DFT results

When Ti2TcPt (Fm-3m) is calculated with linear response in PBEsol, the dimensionless e-ph coupling constant is 0.55.

We ran r²SCAN+rVV10 on Cs2TiBr6 (Fm-3m) and found that its computed Kane energy parameter of the lowest vertical band-to-band transition is 0.00 eV and its computed absorption onset offset E_onset − Eg is 0.22 eV.